DFT results

According to MACE-MPA-0 (machine-learned potential), a neutral Ru vacancy in Ba2RuH6 [Fm-3m] (36-atom cell, from the pure elements) has a ΔE<sub>f</sub> of 4.4 eV. At the r²SCAN level, the neutral H<sub>i</sub> defect in lanthanum scandium palladium oxide La<sub>2</sub>ScPdO<sub>6</sub> [C2/m] (30-atom cell, from the pure elements) shows a ΔE<sub>f</sub> of -0.4 eV. According to r²SCAN, the neutral Ca<sub>i</sub> defect in Ca-Sc-In compound CaScIn<sub>6</sub> [P4/mmm] (32-atom cell, from the pure elements) has a ΔE<sub>f</sub> of 2.0 eV. According to HSE06, the neutral La<sub>Sc</sub> defect in lanthanum scandium oxide LaScO<sub>3</sub> [P2<sub>1</sub>/m] (30-atom cell, from the pure elements) has a ΔE<sub>f</sub> of 1.6 eV.